Crystal	Space group	System	Method	Remark	Result
triclinic ZrBr2	P-1, no. 2	(100) facet	r²SCAN	on (100), next to Zr	barrier to splitting gaseous H2 in r2SCAN 1.44 eV; energy of H2's fragments side by side in r2SCAN -0.13 eV
rhombohedral Al3GaRh2Mn	R3m, no. 160	(01-15) facet	r²SCAN	on the second side of (01−15), with the saddle 0.38 eV below the gas	barrier to splitting gaseous H2 in r2SCAN 0 eV
tetragonal La2PbS4	I-42d, no. 122	(100) facet	r²SCAN	on (100), nearest to Pb and S	barrier to splitting gaseous H2 in r2SCAN 1.22 eV; barrier to splitting adsorbed H2 in r2SCAN 1.33 eV; transition-state energy for splitting H2 in r2SCAN 1.22 eV; energy of H2's fragments side by side in r2SCAN 0.76 eV
LiRuAlSi	F-43m	(111) surface	r²SCAN	on the Al side of (111), next to Al and Ru	barrier to splitting gaseous H2 in r2SCAN 0.46 eV; transition-state energy for splitting H2 in r2SCAN 0.46 eV; energy of H2's fragments side by side in r2SCAN -0.47 eV
orthorhombic SnRu2Te	Pmn2_1, no. 31	(101) facet	the study of a molecule's splitting in DFT (r²SCAN, on a path from the gas that only a learned potential relaxed)	on the Te side of (101)	barrier to splitting gaseous H2 in r2SCAN 0 eV
cubic WRbO3	Fd-3m, no. 227	(111) facet	the study of a molecule's splitting in DFT (r²SCAN, on a path from the gas that only a learned potential relaxed)	on the first side of (111)	barrier to splitting gaseous H2 in r2SCAN 0 eV
Hf6Tl4B3	P-3m1	(0001) surface	r²SCAN	on (0001), next to Tl	barrier to splitting gaseous H2 in r2SCAN 1 eV; transition-state energy for splitting H2 in r2SCAN 1.00 eV; energy of H2's fragments side by side in r2SCAN 0.33 eV
tetragonal RuTbAsO	P4/nmm, no. 129	(001) facet	r²SCAN	on the Tb side of (001), nearest to Tb	barrier to splitting gaseous H2 in r2SCAN 0.41 eV; energy of H2's fragments side by side in r2SCAN -0.62 eV; transition-state energy for splitting H2 in r2SCAN 0.41 eV
tetragonal Zr3Rh4Te4	I-42m, no. 121	(100) facet	r²SCAN	on (100), with the saddle 0.80 eV below the gas	barrier to splitting gaseous H2 in r2SCAN 0 eV
NbMoO4	Pbcn	(001) surface	r²SCAN	on (001), next to Mo and O	barrier to splitting gaseous H2 in r2SCAN 0.25 eV; barrier to splitting adsorbed H2 in r2SCAN 0.61 eV; transition-state energy for splitting H2 in r2SCAN 0.25 eV; energy of H2's fragments side by side in r2SCAN 0.11 eV
orthorhombic LaSrSiO3N	Pnma, no. 62	(001) facet	r²SCAN	on (001), next to La, N and Sr	barrier to splitting gaseous H2 in r2SCAN 0.11 eV; barrier to splitting adsorbed H2 in r2SCAN 0.19 eV; transition-state energy for splitting H2 in r2SCAN 0.11 eV; energy of H2's fragments side by side in r2SCAN -0.18 eV
triclinic MgY2NSe2F	P-1, no. 2	(201) facet	r²SCAN	on (201), next to N and Y	barrier to splitting gaseous H2 in r2SCAN 0.19 eV; barrier to splitting adsorbed H2 in r2SCAN 0.35 eV; transition-state energy for splitting H2 in r2SCAN 0.19 eV; energy of H2's fragments side by side in r2SCAN -0.63 eV
hexagonal Ta3In2S6	P-62m, no. 189	(0001) facet	r²SCAN	on (0001), next to In	barrier to splitting gaseous H2 in r2SCAN 2.36 eV; transition-state energy for splitting H2 in r2SCAN 2.36 eV; energy of H2's fragments side by side in r2SCAN 0.94 eV
ScTaC2	I41/amd	(100) surface	r²SCAN	on (100), next to C and Sc	barrier to splitting gaseous H2 in r2SCAN 0.43 eV; barrier to splitting adsorbed H2 in r2SCAN 0.55 eV; transition-state energy for splitting H2 in r2SCAN 0.43 eV; energy of H2's fragments side by side in r2SCAN 0.37 eV
Sr3GeO5	P4/ncc	(101) surface	r²SCAN	on (101), next to O and Sr	barrier to splitting gaseous H2 in r2SCAN 0.04 eV; barrier to splitting adsorbed H2 in r2SCAN 0.18 eV; transition-state energy for splitting H2 in r2SCAN 0.04 eV; energy of H2's fragments side by side in r2SCAN -1.22 eV
tetragonal HfGeTe	P4/nmm, no. 129	(001) facet	r²SCAN	on (001), next to Hf and Te	barrier to splitting gaseous H2 in r2SCAN 1.94 eV; transition-state energy for splitting H2 in r2SCAN 1.94 eV